First-principles data

Compound & Space group & System & Theory & Remark & Result \\
\hline
In-doped ZnSe (F-43m, 6.9×10²⁰ cm⁻³, 3.12% of Zn sites substituted) & - & neutral dopants arranged periodically, fixed undoped r2SCAN cell, without spin-orbit interaction & TASK on r²SCAN geometries & not checked against measurements; its carriers are neither clearly free nor bound & calculated mean energy of the majority-spin In s level in the gap (above the valence band edge) 2.57 eV; calculated bottom of the majority-spin In s level in the gap (above the valence band edge) 2.35 eV; calculated top of the majority-spin In s level in the gap (above the valence band edge) 2.63 eV; filling of the majority-spin In s level in the gap 100 %; share on In of the majority-spin In s level in the gap 33 % \\
complex of one sulfur vacancy and 2 hydrogen atoms near the interface of amorphous HfO$_2$ on single-layer MoS$_2$ & - & located in the single layer of MoS$_2$, 1.5 Å off interface #1 & HSE06+D3(BJ) & one site in one model; the passivant doesn't stay bonded at the defect; its depth differs with its charge; not checked against measurements & passivation reaction energy (negative if exothermic) exchanging atoms with H2 molecules (Fermi level at mid-gap of monolayer MoS2) -2.78 eV \\
amorphous gallium zinc oxide with an atomic Ga:Zn ratio of 5:1 & - & O atom (bonded to 3 Ga; to 2 Ga and 1 Zn without the defect; 2.47 Å from the defect) at interstitial H (charge -1; as a hydroxyl; nearest metals Ga at 2.4 Å, Ga at 2.5 Å, Ga at 2.9 Å, Ga at 3.0 Å and Ga at 3.2 Å) & r²SCAN & not checked against measurements; a learned potential made the glass; metals trap two of the electrons; includes a lasting rearrangement of the glass; without the cell's charged background, about 0.2 eV higher per unit of positive charge; with the core hole its sign may differ & initial-state O 1s binding-energy shift (relative to its element's mean in the defect-free film) 0.06 eV; initial-state O 1s binding-energy shift (relative to the same atom without the defect) 0.06 eV \\
non-crystalline HfSiO$_4$ & - & reaction Si-O + NH3 → Si-NH2 + H-O of one molecule with one Si-O bond, for cleavage of one 1.6 Å bond selected for a low transition-state energy, where the attacked Si has 4 O neighbors and the departing O has 2 Si neighbors, with an Si–O–Si angle of 130° & r²SCAN on r²SCAN+rVV10 geometries & barely checked against measurements; a learned potential made the glass; other bonds change too; probably about 0.2 eV too low, to judge by coupled cluster on molecules; the search is unsure in glasses with a metal; includes the molecule's move from another atom, where it may react more easily; the attacked bond doesn't fully break & activation barrier (from the molecule's lowest state beside the bond) 1.53 eV \\
GaN & - & boron–boron defect pair (B$_{\mathrm{Ga}}$–B$_{\mathrm{Ga}}$), charge +1, C1 symmetry, local vibrational mode: the 5th highest of 13 found about its light atoms & r²SCAN & further local modes may be missing; may lie within the host's longitudinal optical band & harmonic wavenumber 762 cm-1; harmonic wavenumber (¹⁰B in place of ¹¹B at both of the defect's B) 779 cm-1 \\
layered hexagonal (held flat) GaN with Zn on 16.7% of the cation sites and Zr on 16.7% of the cation sites & - & clamped to the wurtzite phase's (0001) plane at -2% biaxial strain, one quasi-random Ga32Zn8Zr8N48 cell & PBEsol & the same calculation in HSE06 missed its lab check & calculated band gap (counting any defect levels) 1.42 eV \\
rhombohedral LaAlO$_3$ & R$\bar{3}$c & copper substitutional on aluminum, charge -2, atom: O with 1 Al at 1.80 Å, 1 Cu at 2.08 Å and 4 La at 2.40 to 2.88 Å, 2.1 Å from the defect & PBEsol ΔSCF on r²SCAN geometries & such values missed their lab check & core-level O 1s binding-energy shift (relative to the perfect crystal) -0.77 eV \\
cubic C & Fd$\bar{3}$m & oxygen–vacancy defect pair (O$_{\mathrm{C}}$–V$_{\mathrm{C}}$), most stable geometry for each charge state & DD-r²SCAN & the spin is unsure & lowest principal value of the elastic dipole (positive if it expands the crystal) (charge -1, Fermi level at the valence band top) -5.8 eV; middle principal value of the elastic dipole (positive if it expands the crystal) (charge -1, Fermi level at the valence band top) 5.6 eV; highest principal value of the elastic dipole (positive if it expands the crystal) (charge -1, Fermi level at the valence band top) 20.0 eV \\
amorphous In-Ga-Zn oxide (In:Ga:Zn = 5:1:6) & - & In atom (bonded to 5 O; 3.55 Å from the defect) at interstitial H (charge -1; as H on metal; nearest metals Zn at 1.6 Å, Zn at 1.7 Å, In at 3.1 Å, In at 3.4 Å and Zn at 3.4 Å) & HSE06 on r²SCAN geometries & such values missed their lab check, which had only other elements; a learned potential made the glass; usually not the lowest form at this charge; includes a lasting rearrangement of the glass & quadrupole coupling C_Q of ¹¹⁵In -220 MHz \\
adsorbate-free Mo(110) & - & band of the C-H stretch of CH3 bonded to three Mo (the highest in wavenumber of 3 such; one mode per cell) at the reacting site after the step InMe3 → InMe2* + Me*, 1.1 nm² supercell & PBEsol & not checked against measurements; the product may have lower forms & infrared intensity (per cell, field normal to the surface) 0.3 km/mol \\
oxygen vacancy (V_O) close to the interface of gallium-terminated GaAs(001) with Al$_2$O$_3$ & - & 0.1 Å into the amorphous Al2O3 from interface 2, the lower cation-terminated (001) face of GaAs against Al2O3, at a site bonded to 1 Al + 2 Ga & TASK & one site in one model; a lower structure may be missing; the same calculation in HSE06 missed its lab check & transition level above valence band of GaAs (+2/0) 0.10 eV \\
rutile TiO2 with 1 Er for Ti and 1 interstitial H in 16 formula units & - & lowest arrangement found, stress-free, space group P1, the ideal rutile cell's axes a ≤ b, single domain at 0 K and fixed strain & r²SCAN+rVV10 with PBEsol's Born charges and ε∞ & this method missed its lab check; the rutile cell can't hold a distortion that may lower it; the cell is polar, so this may be a frozen ferroelectric's response; undoped rutile TiO2 comes out much too soft & permittivity between fields of ±1 MV/cm (along c) 264; polarization induced by 1 MV/cm (along c, in the stiffer sense) 17.40 μC/cm²; energy density stored at 1 MV/cm (along c, in the stiffer sense) 7.69 J/cm³; polarization induced by 1 MV/cm (along c, in the softer sense) 29.21 μC/cm²; energy density stored at 1 MV/cm (along c, in the softer sense) 11.38 J/cm³ \\
amorphous In-Ga-Zn oxide (In:Ga:Zn = 3:2:1) & - & O atom (bonded to 2 In and 2 Zn; 2.66 Å from the defect) at an O vacancy holding two H (charge 0; as two H on metals; the missing O was bonded to 2 In, 1 Ga and 1 Zn; nearest metals Zn at 1.7 Å, Ga at 2.0 Å, In at 2.8 Å, In at 2.8 Å and In at 3.2 Å) & LAK on r²SCAN geometries & such values missed their lab check; a learned potential made the glass; includes a lasting rearrangement of the glass & quadrupole coupling C_Q of ¹⁷O -2.10 MHz \\
monoclinic ZrO$_2$, space group P21/c, with Y on 6.25% and Mo on 3.12% of cation sites & - & fully relaxed, single Zr$_{29}$Y$_2$MoO$_{64}$ SQS & r²SCAN+rVV10 & - & effective coordination number of Y 6.7; mean bond length of Y 2.254 Å; effective coordination number of Zr 6.7; mean bond length of Zr 2.142 Å; effective coordination number of Mo 5.8; mean bond length of Mo 1.948 Å \\
α-quartz SiO2(10-10) with 7.6 vicinal silanols per nm², after adsorbing 4.6 HF per nm² & - & reaction HF(g) → HF(surface, split or whole), 1.31 nm² cell & (RPA+rSE)@PBEsol//r²SCAN+rVV10 & not checked against measurements & mean reaction energy (from zero up to this coverage) -0.80 eV \\
aqueous oxidation of the Si-B bond of SiH2(OH)-BH3⁻ (a cluster model of boron-doped silicon) by H2O2 & - & microsolvated by 3 additional H2O, etchant at 1 M, multistep oxidative route, not the lowest identified & DLPNO-CCSD(T)/CBS//B3LYP-D4 plus ωB97M-V/SMD solvation & this method missed its lab check & Gibbs energy barrier at 25 °C (largest rise from the reactants or any minimum reached first) 144.7 kJ/mol \\